- AlB3N4 (space group Imm2, No. 44): GFN1-xTB (tight binding) (remark: doubtful: it relaxed to a cell whose proportions differ from the given one's by over 8%) theoretical band gap 0.7 eV